Computed values

We ran r2SCAN+rVV10 on the band of the umbrella of CH3 bonded to Si (2 modes per cell) at the reacting site after the step O-H* + SiMe3(OMe) → O-SiMe2(OMe)* + CH4 on amorphous SiO2 slab bearing 4.1 OH per square nanometer of surface (A_cell = 1.5 nm²) (remark: not checked against measurements; one small patch, and a learned potential made the glass; the product may have lower forms) and found that its IIR per cell (E ⊥ surface) is 28 km/mol.